Relaxed structures from a DFT study of these cases:
- an N vacancy with added F near the interface of Si3N4 on Si(001)
- an N vacancy near the interface of Si3N4 on Si(001)

They can include metastable forms and reference structures, such as a clean host or a free molecule. Learned potentials proposed many of the starting structures, and made any amorphous part.

A periodic cell (FH18N71Si163), relaxed in r2SCAN:
253
Lattice="11.5491 0 0 0 11.5491 0 0.5542 0.4135 28.1478" pbc="T T T"
N 6.873 3.529 0.029
N 11.404 5.015 0.101
Si 6.576 8.95 0.05
N 6.567 10.639 0.135
H 0.11 5.979 0.282
N 4.045 3.937 0.495
N 4.167 0.217 0.587
Si 9.729 0.451 0.821
Si 9.927 4.54 0.978
Si 9.731 8.47 0.975
Si 2.483 3.45 1.153
Si 5.657 3.792 1.221
Si 2.553 11.516 1.233
Si 2.819 7.712 1.324
Si 5.653 11.406 1.427
Si 5.217 7.823 1.542
Si 9.975 2.361 2.229
Si 2.125 5.65 2.343
Si 9.769 6.376 2.372
Si 5.891 5.799 2.511
Si 9.639 10.194 2.498
Si 6 1.908 2.583
Si 2.165 9.627 2.568
Si 2.267 1.792 2.708
Si 5.719 9.661 2.935
Si 8.04 2.146 3.731
Si 0.183 6.035 3.697
Si 0.205 2.131 3.796
Si 7.876 6.035 3.773
Si 0.107 9.864 3.771
Si 3.966 5.753 3.886
Si 7.827 9.829 3.957
Si 4.147 1.915 4.057
Si 3.837 9.715 4.218
Si 0.183 4.091 5.114
Si 7.927 4.062 5.12
Si 0.167 7.901 5.137
Si 0.167 0.203 5.196
Si 7.892 0.25 5.228
Si 7.85 7.865 5.244
Si 4.043 3.909 5.304
Si 3.943 7.678 5.316
Si 4.001 0.102 5.492
Si 9.826 4.033 6.516
Si 9.81 7.829 6.545
Si 9.808 0.152 6.597
Si 2.059 4.007 6.57
Si 6.015 4.008 6.563
Si 2.015 7.816 6.613
Si 5.923 7.811 6.596
Si 2.01 0.178 6.692
Si 6.008 0.161 6.684
Si 9.806 2.122 7.913
Si 9.81 5.922 7.932
Si 9.805 9.735 7.937
Si 2.031 2.127 7.993
Si 5.969 2.12 7.98
Si 2.047 5.905 7.968
Si 5.961 5.907 7.962
Si 2.056 9.737 7.97
Si 5.962 9.726 7.969
Si 4.001 2.124 9.299
Si 7.904 2.113 9.312
Si 4.002 5.929 9.292
Si 7.887 5.916 9.306
Si 11.699 5.899 9.343
Si 4.005 9.74 9.297
Si 7.885 9.695 9.317
Si 11.703 9.71 9.347
Si 11.673 2.116 9.353
Si 3.997 11.693 10.588
Si 7.888 11.68 10.576
Si 11.692 11.683 10.624
Si 3.993 4.04 10.685
Si 7.88 4.032 10.704
Si 11.696 4.025 10.747
Si 4.004 7.821 10.701
Si 7.875 7.787 10.729
Si 11.71 7.787 10.748
Si 5.949 11.692 11.883
Si 5.921 4.047 12.034
Si 9.772 11.622 11.967
Si 2.078 11.71 11.95
Si 2.095 4.044 12.091
Si 9.779 4.031 12.103
Si 2.1 7.802 12.118
Si 5.923 7.795 12.081
Si 9.784 7.753 12.12
Si 5.905 2.045 13.239
Si 9.77 2.006 13.266
Si 2.111 2.06 13.337
Si 2.045 9.821 13.338
Si 5.982 9.817 13.282
Si 9.772 9.723 13.38
Si 5.894 5.891 13.538
Si 2.114 5.899 13.589
Si 9.785 5.884 13.603
Si 7.818 1.955 14.535
Si 11.687 1.991 14.589
Si 4.038 9.935 14.553
Si 4.057 2.07 14.677
Si 7.845 9.7 14.725
Si 11.683 9.765 14.74
Si 7.796 5.834 14.942
Si 11.744 5.9 14.995
Si 4.028 5.884 15.053
Si 7.8 3.704 16.045
Si 4.079 8.15 15.979
Si 7.853 11.682 15.982
Si 11.658 3.761 16.094
Si 4.047 11.745 16.077
Si 11.636 11.719 16.058
Si 7.747 7.84 16.224
Si 11.788 7.957 16.265
Si 4.083 3.713 16.36
H 9.623 9.844 17.103
Si 9.684 0.715 17.34
Si 9.699 3.172 17.272
Si 1.986 3.153 17.396
Si 9.721 8.367 17.374
Si 2.309 8.607 17.404
Si 6.013 11.636 17.423
Si 2.057 11.718 17.359
Si 5.828 8.444 17.507
Si 6.112 3.16 17.638
N 6.016 10.059 18.218
N 2.151 10.2 18.258
N 1.866 1.662 18.378
F 1.814 4.451 18.379
N 6.227 1.508 18.481
N 2.638 7.331 18.547
N 5.493 7.241 18.72
N 9.502 4.055 18.806
N 6.454 4.305 18.945
H 6.251 6.579 18.858
H 11.453 7.538 19.025
H 6.725 10.028 18.958
Si 10.896 4.983 19.417
Si 4.023 6.69 19.426
N 11.197 10.063 19.545
Si 10.068 11.376 19.524
N 3.835 4.96 19.552
Si 1.251 7.321 19.579
Si 8.014 4.106 19.66
Si 9.881 8.89 19.674
Si 1.331 10.189 19.823
Si 1.095 1.592 19.981
H 10.347 2.033 19.954
N 10.943 1.219 20.072
Si 6.38 1.674 20.248
Si 5.233 4.237 20.235
N 8.868 10.292 20.264
N 1.055 3.301 20.538
Si 2.338 4.664 20.516
N 7.753 2.663 20.632
N 1.652 8.726 20.578
N 5.031 2.641 20.731
N 1.659 6.237 20.791
N 1.728 11.629 20.766
H 4.022 10.182 20.937
N 8.29 5.127 21.045
N 9.279 7.873 20.988
H 6.156 8.643 21.105
N 10.814 5.186 21.213
N 4.097 7.115 21.191
Si 2.534 7.66 21.545
N 6.025 0.573 21.567
H 6.533 5.682 21.575
Si 8.38 9.318 21.637
N 5.739 5.062 21.675
Si 9.485 6.239 21.68
N 6.655 9.261 21.741
Si 8.359 3.638 21.935
Si 11.363 3.641 21.856
N 4.021 10.398 21.934
N 3.133 4.41 22.007
Si 4.911 1.795 22.227
N 9.895 2.867 22.247
Si 4.301 5.715 22.277
Si 5.725 10.588 22.328
Si 2.696 11.492 22.254
N 3.208 1.577 22.484
H 11.613 8.791 22.526
H 11.061 11.541 22.801
Si 2.537 3.104 22.941
N 0.828 3.096 23.143
N 2.414 8.048 23.129
N 11.312 7.997 23.079
N 8.977 9.582 23.274
N 9.239 6.484 23.414
N 8.084 3.826 23.644
N 8.271 0.981 23.834
Si 9.204 2.434 23.785
Si 9.818 8.121 23.849
N 2.098 10.826 23.8
N 10.915 11.543 23.808
N 5.484 2.08 23.862
N 4.239 5.972 23.979
Si 1.101 7.44 23.968
N 6.088 10.852 24.032
N 1.356 5.802 24.136
Si 9.253 11.115 24.195
H 4.459 7.919 24.267
Si 2.688 9.243 24.306
Si 6.639 0.919 24.461
N 3.062 3.534 24.491
Si 8.409 5.333 24.468
H 0.604 5.287 24.587
N 4.328 8.839 24.681
Si 12.015 2.772 24.785
Si 2.834 5.232 24.793
Si 0.817 11.548 24.775
N 7.054 6.282 24.914
N 10.318 2.528 25.004
Si 4.485 2.809 25.124
Si 5.507 5.645 25.071
N 1.429 8.451 25.346
Si 5.582 9.779 25.296
N 1.314 1.502 25.498
N 10.114 8.41 25.572
N 5.247 4.151 25.847
N 11.967 4.08 25.898
N 8.829 10.86 25.869
N 9.132 4.877 25.995
N 6.607 1.024 26.209
Si 10.322 3.708 26.215
N 11.894 10.732 26.152
N 3.947 1.714 26.332
N 7.01 8.843 26.287
Si 11.681 9.052 26.272
Si 8.838 9.244 26.364
N 2.818 5.381 26.534
Si 6.8 7.078 26.465
N 4.779 10.573 26.541
N 5.22 6.536 26.617
Si 2.318 1.719 26.925
Si 5.065 0.627 27.016
H 4.06 10.034 27.005
Si 8.021 0.398 27.053
Si 4.446 5.09 27.115
Si 1.425 4.574 27.167
H 10.252 3.218 27.588
Si 8.606 5.069 27.669
N 7.836 6.581 27.696
Si 12.009 11.084 27.833
N 9.051 1.329 27.93
N 2.074 3.178 27.932
H 2.989 8.312 28.043
N 11.62 9.257 28.037
N 2.047 11.887 27.986
H 7.764 2.974 28.124
H 8.433 7.305 28.082
N 8.859 9.013 28.073

A periodic cell (FH18N71Si163, charge +1, net moment 1 μB), relaxed in r2SCAN:
253
Lattice="11.5491 0 0 0 11.5491 0 0.5542 0.4135 28.1478" pbc="T T T"
N 6.854 3.536 0.012
N 11.384 5.018 0.074
Si 6.564 8.96 0.057
N 6.55 10.649 0.122
H 0.098 5.978 0.264
N 4.032 3.941 0.482
N 4.153 0.218 0.578
Si 9.714 0.456 0.811
Si 9.916 4.543 0.975
Si 9.718 8.47 0.975
Si 2.471 3.458 1.149
Si 5.644 3.799 1.214
Si 2.54 11.519 1.232
Si 2.809 7.72 1.321
Si 5.641 11.416 1.423
Si 5.206 7.829 1.542
Si 9.966 2.363 2.223
Si 2.118 5.659 2.34
Si 9.762 6.38 2.368
Si 5.884 5.804 2.507
Si 9.629 10.2 2.49
Si 5.991 1.917 2.578
Si 2.157 9.632 2.567
Si 2.259 1.798 2.703
Si 5.714 9.671 2.93
Si 8.033 2.153 3.727
Si 0.177 6.043 3.695
Si 0.198 2.138 3.792
Si 7.87 6.04 3.77
Si 0.098 9.873 3.767
Si 3.961 5.76 3.883
Si 7.821 9.837 3.954
Si 4.14 1.922 4.052
Si 3.832 9.723 4.215
Si 0.18 4.098 5.109
Si 7.925 4.068 5.116
Si 0.164 7.911 5.135
Si 0.163 0.211 5.194
Si 7.889 0.258 5.225
Si 7.849 7.873 5.24
Si 4.041 3.916 5.3
Si 3.943 7.687 5.313
Si 4 0.11 5.489
Si 9.825 4.041 6.513
Si 9.808 7.838 6.544
Si 9.806 0.161 6.595
Si 2.058 4.015 6.564
Si 6.015 4.016 6.559
Si 2.015 7.826 6.609
Si 5.925 7.821 6.595
Si 2.009 0.186 6.688
Si 6.007 0.169 6.682
Si 9.808 2.131 7.91
Si 9.812 5.93 7.928
Si 9.807 9.745 7.937
Si 2.033 2.135 7.987
Si 5.972 2.129 7.977
Si 2.049 5.914 7.961
Si 5.964 5.915 7.957
Si 2.061 9.747 7.969
Si 5.968 9.737 7.971
Si 4.004 2.134 9.294
Si 7.907 2.124 9.309
Si 11.677 2.126 9.348
Si 4.005 5.936 9.285
Si 7.89 5.924 9.303
Si 11.704 5.908 9.337
Si 7.891 9.708 9.323
Si 11.708 9.72 9.344
Si 4.012 9.751 9.298
Si 4.008 0.158 10.588
Si 7.9 11.697 10.582
Si 11.702 11.695 10.62
Si 3.999 4.049 10.681
Si 7.887 4.041 10.704
Si 11.705 4.035 10.742
Si 4.011 7.826 10.696
Si 7.881 7.792 10.729
Si 11.718 7.794 10.742
Si 2.088 0.175 11.946
Si 5.959 11.711 11.887
Si 5.927 4.054 12.031
Si 9.79 11.643 11.972
Si 9.79 4.041 12.099
Si 2.104 4.053 12.088
Si 2.108 7.808 12.113
Si 5.927 7.799 12.081
Si 9.795 7.758 12.115
Si 9.806 2.029 13.281
Si 2.133 2.072 13.338
Si 5.92 2.063 13.251
Si 2.056 9.83 13.324
Si 5.984 9.827 13.272
Si 9.778 9.732 13.365
Si 5.901 5.891 13.54
Si 2.124 5.905 13.588
Si 9.8 5.888 13.602
Si 7.847 1.969 14.533
Si 4.043 9.952 14.546
Si 11.732 2.02 14.618
Si 4.066 2.089 14.692
Si 7.85 9.705 14.706
Si 11.691 9.774 14.717
Si 7.811 5.838 14.936
Si 11.758 5.905 15
Si 4.033 5.892 15.057
Si 4.08 8.162 15.966
Si 7.858 11.684 15.963
Si 11.653 11.718 16.04
Si 7.845 3.715 16.054
Si 4.052 11.757 16.079
Si 11.737 3.784 16.151
Si 7.744 7.845 16.206
Si 11.788 7.972 16.243
Si 4.084 3.728 16.388
H 9.62 9.856 17.097
Si 9.696 0.691 17.316
Si 9.755 3.137 17.264
Si 9.715 8.377 17.347
Si 2.056 11.709 17.349
Si 2.301 8.618 17.379
Si 6.023 11.634 17.408
Si 2.038 3.178 17.517
Si 5.83 8.454 17.489
Si 6.14 3.156 17.612
N 6.03 10.063 18.211
N 2.139 10.195 18.254
N 1.822 1.612 18.404
N 6.25 1.507 18.467
N 2.625 7.353 18.541
F 11.757 5.407 18.576
N 5.489 7.249 18.708
N 9.598 3.969 18.87
N 6.484 4.303 18.928
H 6.254 6.601 18.868
H 6.764 10.03 18.927
H 11.443 7.55 19.077
Si 4.014 6.717 19.395
N 3.779 4.969 19.482
N 11.175 10.044 19.539
Si 10.03 11.345 19.501
Si 1.26 7.39 19.589
Si 9.851 8.873 19.649
Si 8.042 4.089 19.665
Si 11.012 4.514 19.675
Si 1.31 10.2 19.807
Si 1.001 1.538 19.941
N 10.867 1.182 20.13
H 10.231 1.971 20.081
Si 6.368 1.667 20.227
Si 5.21 4.227 20.173
N 8.831 10.273 20.234
N 0.814 3.417 20.379
Si 2.336 4.741 20.496
N 7.738 2.66 20.642
N 1.664 8.763 20.59
N 5.01 2.637 20.694
N 1.635 6.277 20.788
N 1.678 11.637 20.77
H 4.017 10.237 20.894
N 8.294 5.12 21.044
N 9.252 7.87 20.973
H 6.152 8.682 21.043
N 10.824 5.199 21.233
N 4.084 7.101 21.171
N 6.004 0.569 21.544
H 6.477 5.707 21.499
Si 2.543 7.69 21.55
N 5.71 5.055 21.61
Si 8.358 9.318 21.626
Si 9.456 6.261 21.67
N 6.635 9.256 21.731
N 3.998 10.399 21.902
Si 8.289 3.648 21.962
Si 11.297 3.659 21.971
N 3.093 4.383 21.963
Si 4.895 1.79 22.199
Si 2.671 11.481 22.247
N 9.841 2.897 22.283
Si 4.286 5.703 22.253
Si 5.703 10.585 22.316
N 3.186 1.574 22.446
H 11.602 8.805 22.538
H 11.044 11.544 22.792
Si 2.541 3.086 22.94
N 0.828 3.051 23.119
N 2.41 8.043 23.134
N 11.299 7.991 23.062
N 8.965 9.582 23.257
N 9.232 6.477 23.402
N 8.026 3.831 23.667
N 8.245 0.978 23.826
N 5.459 2.072 23.838
Si 9.148 2.438 23.82
Si 9.807 8.123 23.843
N 2.085 10.819 23.792
N 10.9 11.546 23.8
N 4.229 5.95 23.948
Si 1.087 7.434 23.96
N 6.066 10.846 24.017
N 1.341 5.789 24.11
H 4.457 7.927 24.238
Si 9.237 11.114 24.189
Si 2.675 9.237 24.318
Si 6.611 0.909 24.451
N 3.055 3.532 24.472
Si 8.389 5.344 24.476
H 0.603 5.289 24.607
N 4.318 8.834 24.673
Si 11.998 2.754 24.786
Si 2.822 5.229 24.781
Si 0.801 11.539 24.77
N 7.038 6.297 24.901
N 10.299 2.537 25
Si 4.478 2.805 25.117
Si 5.496 5.647 25.058
N 1.408 8.441 25.339
Si 5.571 9.776 25.293
N 1.306 1.494 25.487
N 10.097 8.412 25.561
N 5.236 4.152 25.83
N 11.963 4.078 25.873
N 8.811 10.861 25.856
N 9.126 4.888 25.99
N 11.882 10.727 26.145
N 6.587 1.024 26.193
Si 10.316 3.721 26.215
N 3.933 1.714 26.321
N 6.991 8.849 26.276
Si 11.665 9.048 26.273
Si 8.819 9.246 26.36
N 2.806 5.379 26.513
Si 6.779 7.088 26.459
N 4.754 10.575 26.524
N 5.199 6.537 26.596
Si 2.307 1.716 26.925
Si 8.007 0.404 27.043
Si 5.049 0.625 27.012
H 4.062 10.025 27.016
Si 4.433 5.09 27.104
Si 1.414 4.572 27.156
H 10.263 3.226 27.585
Si 8.59 5.077 27.671
N 7.818 6.588 27.683
Si 11.994 11.084 27.829
N 9.044 1.338 27.907
N 2.063 3.18 27.919
H 2.985 8.317 28.036
N 11.605 9.255 28.032
N 2.034 11.887 27.98
H 7.748 2.981 28.112
H 8.407 7.313 28.08
N 8.845 9.019 28.066

A periodic cell (FH18N71Si163), relaxed in r2SCAN:
253
Lattice="11.5491 0 0 0 11.5491 0 0.5542 0.4135 28.1478" pbc="T T T"
N 6.837 3.527 0.011
Si 6.538 8.95 0.032
N 11.375 5.01 0.067
N 6.532 10.639 0.106
H 0.078 5.977 0.234
N 4.014 3.933 0.457
N 4.138 0.22 0.555
Si 9.695 0.452 0.789
Si 9.905 4.545 0.97
Si 9.698 8.463 0.961
Si 2.457 3.453 1.134
Si 5.622 3.798 1.202
Si 2.53 11.518 1.221
Si 2.801 7.724 1.326
Si 5.627 11.416 1.399
Si 5.197 7.833 1.542
Si 9.954 2.361 2.213
Si 2.113 5.662 2.342
Si 9.757 6.381 2.366
Si 5.874 5.806 2.502
Si 9.62 10.2 2.478
Si 5.978 1.918 2.568
Si 2.154 9.64 2.572
Si 2.254 1.801 2.698
Si 5.708 9.681 2.921
Si 8.023 2.159 3.723
Si 0.173 6.055 3.698
Si 0.191 2.146 3.786
Si 7.864 6.048 3.769
Si 0.091 9.883 3.765
Si 3.958 5.771 3.888
Si 7.816 9.848 3.952
Si 4.136 1.93 4.051
Si 3.835 9.736 4.217
Si 0.18 4.108 5.109
Si 7.926 4.077 5.117
Si 0.164 7.925 5.142
Si 0.162 0.223 5.196
Si 7.89 0.269 5.229
Si 7.85 7.886 5.243
Si 4.045 3.927 5.302
Si 3.951 7.703 5.322
Si 4.005 0.122 5.495
Si 9.828 4.059 6.519
Si 9.809 0.181 6.605
Si 2.062 4.032 6.565
Si 6.02 4.032 6.566
Si 2.021 7.847 6.615
Si 5.934 7.842 6.611
Si 9.809 7.86 6.556
Si 2.013 0.203 6.692
Si 6.013 0.186 6.693
Si 9.82 2.153 7.922
Si 9.82 5.949 7.941
Si 5.985 2.149 7.99
Si 2.044 2.155 7.991
Si 2.06 5.933 7.964
Si 5.977 5.932 7.971
Si 2.072 9.767 7.98
Si 5.984 9.759 7.994
Si 9.815 9.769 7.957
Si 4.014 2.159 9.303
Si 7.922 2.155 9.326
Si 7.902 5.949 9.325
Si 11.721 5.933 9.346
Si 4.015 5.958 9.295
Si 4.023 9.776 9.318
Si 11.696 2.154 9.359
Si 7.906 9.745 9.361
Si 11.725 9.747 9.363
Si 4.025 0.19 10.605
Si 7.926 0.196 10.623
Si 11.731 0.179 10.637
Si 4.011 4.073 10.694
Si 7.905 4.067 10.732
Si 4.025 7.846 10.712
Si 11.733 4.065 10.756
Si 7.9 7.818 10.758
Si 11.743 7.817 10.758
Si 5.971 0.218 11.915
Si 2.114 0.213 11.975
Si 9.835 11.699 12.005
Si 2.128 4.084 12.117
Si 5.934 4.084 12.05
Si 9.824 4.076 12.118
Si 2.131 7.828 12.141
Si 5.938 7.827 12.104
Si 9.826 7.783 12.137
Si 5.915 2.114 13.303
Si 9.877 2.085 13.331
Si 2.091 9.859 13.341
Si 6.001 9.871 13.276
Si 2.161 2.11 13.379
Si 9.819 9.77 13.37
Si 2.156 5.929 13.634
Si 5.911 5.915 13.566
Si 9.846 5.914 13.632
Si 7.884 2.018 14.522
Si 4.073 10.013 14.57
Si 11.798 2.09 14.711
Si 7.88 9.739 14.687
Si 11.729 9.804 14.73
Si 4.063 2.165 14.779
Si 7.84 5.852 14.932
Si 4.063 5.923 15.123
Si 11.8 5.901 15.06
Si 7.879 11.724 15.925
Si 4.146 8.222 15.982
Si 4.039 0.261 16.13
Si 7.906 3.738 16.061
Si 11.682 11.74 16.066
Si 7.784 7.872 16.168
Si 11.85 7.998 16.246
Si 11.861 3.815 16.32
Si 4.08 3.773 16.538
H 9.623 9.824 17.13
Si 9.703 0.683 17.302
Si 9.803 3.141 17.293
Si 9.752 8.338 17.32
Si 2.37 8.691 17.388
Si 6.057 11.702 17.38
Si 2.04 11.769 17.441
Si 5.92 8.542 17.487
Si 6.203 3.207 17.617
Si 2.108 3.305 17.974
N 6.104 10.147 18.184
N 2.127 10.229 18.302
N 6.3 1.548 18.448
N 1.751 1.61 18.541
N 2.776 7.418 18.51
F 11.69 5.351 18.624
N 5.656 7.431 18.795
N 9.612 3.934 18.89
N 6.611 4.326 18.925
H 6.401 6.748 18.908
H 11.572 7.516 18.884
H 6.835 10.117 18.906
N 4.092 5.125 19.406
Si 4.176 6.834 19.414
Si 1.346 7.34 19.477
N 11.127 9.945 19.51
Si 9.948 11.221 19.451
Si 9.817 8.767 19.631
Si 8.112 4.055 19.694
Si 11.021 4.421 19.747
Si 1.249 10.14 19.834
Si 0.812 1.452 20.029
Si 2.536 4.685 20.132
N 10.7 0.99 20.217
Si 6.38 1.675 20.208
Si 5.367 4.292 20.177
N 8.752 10.148 20.154
H 10.065 1.779 20.281
N 0.504 3.167 20.457
N 1.723 6.177 20.618
N 1.633 8.682 20.559
N 7.751 2.628 20.663
N 5.053 2.69 20.662
N 1.559 11.559 20.831
H 3.95 10.152 20.904
N 9.233 7.803 20.981
H 6.13 8.704 20.98
N 8.314 5.072 21.084
N 4.108 7.129 21.191
N 10.84 5.164 21.29
N 5.961 0.559 21.495
Si 2.511 7.598 21.506
H 6.49 5.765 21.626
Si 8.32 9.257 21.6
N 5.764 5.062 21.681
Si 9.48 6.205 21.696
N 6.597 9.233 21.718
N 3.097 4.346 21.781
N 3.964 10.386 21.897
Si 8.261 3.613 22
Si 11.243 3.575 21.98
Si 4.865 1.798 22.139
Si 4.26 5.665 22.199
Si 2.634 11.467 22.23
N 9.787 2.835 22.336
Si 5.67 10.575 22.281
N 3.157 1.568 22.362
H 11.565 8.76 22.489
Si 2.507 3.104 22.816
H 11.016 11.543 22.785
N 11.263 7.967 23.044
N 0.807 3.025 23.124
N 2.365 8.013 23.089
N 8.932 9.554 23.234
N 9.219 6.448 23.424
N 7.986 3.805 23.71
N 8.213 0.951 23.83
N 5.424 2.042 23.797
Si 9.778 8.1 23.831
N 2.072 10.81 23.791
N 10.875 11.517 23.794
Si 9.112 2.415 23.857
N 4.188 5.929 23.905
Si 1.054 7.41 23.931
N 6.033 10.827 23.989
N 1.312 5.766 24.073
H 4.433 7.912 24.198
Si 9.21 11.087 24.169
Si 2.645 9.21 24.269
Si 6.575 0.889 24.424
N 3.042 3.521 24.368
H 0.567 5.253 24.538
Si 8.364 5.323 24.485
Si 2.792 5.2 24.734
N 4.283 8.81 24.651
Si 11.983 2.735 24.777
Si 0.783 11.522 24.757
N 7.009 6.282 24.892
N 10.279 2.504 25.027
Si 5.46 5.633 25.014
Si 4.441 2.792 25.055
N 1.38 8.419 25.309
Si 5.531 9.764 25.262
N 1.284 1.476 25.489
N 10.074 8.399 25.55
N 5.205 4.132 25.786
N 8.789 10.84 25.845
N 11.943 4.063 25.864
N 9.111 4.876 26.002
N 11.87 10.709 26.136
N 6.56 1.008 26.17
Si 10.302 3.705 26.219
N 3.905 1.718 26.291
N 6.962 8.833 26.27
Si 11.645 9.031 26.252
Si 8.796 9.227 26.348
Si 6.742 7.068 26.441
N 2.784 5.338 26.473
N 4.726 10.569 26.501
N 5.161 6.518 26.566
Si 2.286 1.706 26.913
Si 5.02 0.624 26.981
H 4.011 10.031 26.973
Si 7.983 11.94 27.019
Si 1.395 4.558 27.138
Si 4.412 5.06 27.064
H 10.265 3.24 27.603
Si 8.57 5.073 27.67
N 7.777 6.574 27.676
Si 11.979 11.07 27.814
N 9.017 1.326 27.891
N 2.04 3.17 27.918
H 2.971 8.323 28.044
N 11.585 9.241 28.018
N 2.018 11.878 27.976
H 7.729 2.972 28.107
H 8.363 7.306 28.067
N 8.821 9.002 28.058
